Calculated properties

Calculations on a Si interstitial in alpha-quartz silicon(IV) oxide [P3$_{2}$21, #154] (charge +3, spin 1/2, about C1 symmetry, nucleus: O with 2 Si at 1.60 to 1.64 Å, 3.02 Å from the atom with the most spin) with r2SCAN on HSE06 geometries (remark: this charge is never the stable one; in a test radical the isotropic part was over 25% off the all-electron value) yield an isotropic hyperfine interaction with the oxygen-17 nucleus of -30.7 MHz and an axial component of the ¹⁷O hyperfine tensor, (A∥ − A$_{iso}$)/2 of -4.36 MHz.
Calculations on antisite Zn on the Ga sublattice in indium gallium zinc oxide [P2/m, #10] (Ga and Zn ordered in rows, charge +1, spin 1, about Cs symmetry, nucleus: O with 1 Ga at 1.93 Å and 2 Zn at 2.05 to 2.08 Å, with the most spin, mean of 2 alike) with DD-PBE0 on HSE06 geometries yield an isotropic hyperfine interaction with the oxygen-17 nucleus of -25.0 MHz, an axial component of the ¹⁷O hyperfine tensor, (A∥ − A$_{iso}$)/2 of -57.1 MHz, a ¹⁷O C$_{Q}$ of -11.4 MHz and a spin density integrated over the atom's Voronoi cell of 0.740 electrons.
Calculations on a Co substitutional on Hf in baddeleyite-type hafnium dioxide (charge -2, spin 3/2, about C1 symmetry, nucleus: O with 3 Hf at 2.10 to 2.19 Å and 1 Co at 2.22 Å, 2.22 Å from the atom with the most spin) with HSE06 yield an isotropic hyperfine interaction with the oxygen-17 nucleus of -9.62 MHz, an axial component of the ¹⁷O hyperfine tensor, (A∥ − A$_{iso}$)/2 of -2.02 MHz, a ¹⁷O C$_{Q}$ of -0.71 MHz, a quadrupolar asymmetry parameter η$_{Q}$ of 0.06, a spin density integrated over the atom's Voronoi cell of 0.025 electrons and a PAW-sphere s spin population of the atom of 0.003 electrons.
Calculations on the vacancy-Si pair (Vac$_{\mathrm{Zn}}$–Si$_{\mathrm{Zn}}$) in B4 zinc monoxide (charge +2, spin 1, about Cs symmetry, nucleus: O with 3 Zn at 1.88 to 1.92 Å, 3.44 Å from the atom with the most spin) with DD-PBE0 on HSE06 geometries yield an isotropic hyperfine interaction with the oxygen-17 nucleus of -4.88 MHz, an axial component of the ¹⁷O hyperfine tensor, (A∥ − A$_{iso}$)/2 of -3.77 MHz, a ¹⁷O C$_{Q}$ of 2.58 MHz and a spin density integrated over the atom's Voronoi cell of 0.048 electrons.
Calculations on the vacancy-Al pair (Vac$_{\mathrm{O}}$–Al$_{\mathrm{Ti}}$) in anatase titanium(IV) oxide (charge +2, spin 1/2, about C1 symmetry, nucleus: O with 3 Ti at 1.93 to 1.99 Å, 2.71 Å from the atom with the most spin) with HSE06 (remark: the defect's images may have set the spin's place) yield an isotropic hyperfine interaction with the oxygen-17 nucleus of -9.04 MHz, an axial component of the ¹⁷O hyperfine tensor, (A∥ − A$_{iso}$)/2 of -6.69 MHz, a ¹⁷O C$_{Q}$ of -1.19 MHz, a quadrupolar asymmetry parameter η$_{Q}$ of 0.76, a spin density integrated over the atom's Voronoi cell of 0.038 electrons and a PAW-sphere s spin population of the atom of 0.001 electrons.
Calculations on interstitial N in baddeleyite (zirconium oxide) (charge -2, spin 1/2, about C1 symmetry, nucleus: O with 4 Zr at 2.11 to 2.27 Å, 2.67 Å from the atom with the most spin) with HSE06 (remark: this charge is never the stable one) yield an isotropic hyperfine interaction with the oxygen-17 nucleus of -10.5 MHz, an axial component of the ¹⁷O hyperfine tensor, (A∥ − A$_{iso}$)/2 of -2.39 MHz, a ¹⁷O C$_{Q}$ of -0.89 MHz, a quadrupolar asymmetry parameter η$_{Q}$ of 0.46, a spin density integrated over the atom's Voronoi cell of 0.013 electrons and a PAW-sphere s spin population of the atom of 0.001 electrons.
With PBEsol on HSE06 geometries, we obtain for interstitial C in α-Al2O3 [R-3c] (charge +3, spin 1/2, about C1 symmetry, nucleus: O with 1 C at 1.38 Å and 3 Al at 1.98 to 2.17 Å, 1.38 Å from the atom with the most spin) (remark: a lower, rearranged state exists) an isotropic hyperfine interaction with the oxygen-17 nucleus of -18.4 MHz, an axial component of the ¹⁷O hyperfine tensor, (A∥ − A$_{iso}$)/2 of -11.8 MHz, a ¹⁷O C$_{Q}$ of -7.35 MHz and a spin density integrated over the atom's Voronoi cell of 0.064 electrons.
Calculations on an Al substitutional on Hf in ordered Hf$_{0.5}$Zr$_{0.5}$O$_{2}$ [Pc, #7] (polar orthorhombic phase, Hf and Zr in alternate (001) planes, charge +1, spin 1, about C1 symmetry, nucleus: O with 2 Zr at 2.04 to 2.16 Å and 1 Hf at 2.05 Å, 2.72 Å from the atom with the most spin) with HSE06 (remark: a lower, rearranged state exists) yield an isotropic hyperfine interaction with the oxygen-17 nucleus of -6.22 MHz, an axial component of the ¹⁷O hyperfine tensor, (A∥ − A$_{iso}$)/2 of -3.63 MHz, a ¹⁷O C$_{Q}$ of -1.44 MHz, a quadrupolar asymmetry parameter η$_{Q}$ of 0.43, a spin density integrated over the atom's Voronoi cell of 0.040 electrons and a PAW-sphere s spin population of the atom of 0.002 electrons.